Simulation summary

CaBiO(PO4) in P-1 by r²SCAN+rVV10 -> ΔHf -2.57 eV/atom
SnIr2O6 in Cmmm by r²SCAN+rVV10 -> ΔHf -1.26 eV/atom
Co11Pt4Ge in I4/mmm by r²SCAN -> ΔHf -0.09 eV/atom
Zn5Al6SiO16 in P2/m by HSE -> ΔHf -2.58 eV/atom
BaWC2 in Cmce by r²SCAN+rVV10 -> ΔHf 0.09 eV/atom
SiCO4 in Pmn21 by r²SCAN+rVV10 -> ΔHf -2.19 eV/atom
Li3ScNi2 in P4/mmm by r²SCAN -> ΔHf -0.09 eV/atom
K2Na3B3 in P4/mmm by r²SCAN -> ΔHf 0.01 eV/atom
BaSb2Te4 in Pnma by HSEsol -> ΔHf -0.66 eV/atom
Pb2InGaTe5 in Cm by r²SCAN+rVV10 -> ΔHf -0.33 eV/atom
Sb(SO4)F3 in P212121 by r²SCAN+rVV10 -> ΔHf -1.80 eV/atom
Mn3Ir5 in Cmmm by r²SCAN -> ΔHf -0.33 eV/atom
LaPd6Si3 in P21/c by r²SCAN -> ΔHf -0.83 eV/atom
VSbO4Se in P21 by r²SCAN+U+rVV10 -> ΔHf -1.75 eV/atom
Bi3Sb5Te3Se9 in P21/m by r²SCAN+rVV10 -> ΔHf -0.27 eV/atom
CsMgBe3F9 in P-6c2 by r²SCAN -> ΔHf -3.56 eV/atom
As2Te3 in P21/c, no spin by r²SCAN+rVV10 -> ΔHf 0.02 eV/atom; vs experiment: As2Te3 (monoclinic, C2/m): formation enthalpy -37.7 kJ/mol (298.15 K)
AgFeO(SeO3) in P-1 by r²SCAN+U+rVV10 -> ΔHf -0.98 eV/atom
PtSb2S4 in C2/m by r²SCAN+rVV10 -> ΔHf -0.29 eV/atom
BaFe2GeSe6 in P4212 by r²SCAN+rVV10 -> ΔHf -0.77 eV/atom
SrZn2MoN4 in P6522 by r²SCAN -> ΔHf -0.55 eV/atom
Ga5BiP4 in P21 by r²SCAN+rVV10 -> ΔHf -0.36 eV/atom
SrCaMnGeO6 in Pc by r²SCAN -> ΔHf -2.52 eV/atom
LaMnAlO4 in P4/nmm by r²SCAN+U -> ΔHf -3.09 eV/atom
Cu2PtRuO5 in P-1 by r²SCAN+U -> ΔHf -0.82 eV/atom
Li2V3O5 in P-1 by r²SCAN+U -> ΔHf -2.43 eV/atom
SrGaS3 in C2/c by r²SCAN -> ΔHf -1.37 eV/atom
Co3Sn3As4 in C2/c by r²SCAN+rVV10 -> ΔHf -0.12 eV/atom
BiGaO3 in Pmc21 by r²SCAN -> ΔHf -1.67 eV/atom
La2ZnNiS5 in P21 by r²SCAN+rVV10 -> ΔHf -1.65 eV/atom
Ti3FeN in Pm-3m by r²SCAN -> ΔHf -0.84 eV/atom
Mn2CuAl in C2/m by r²SCAN -> ΔHf -0.17 eV/atom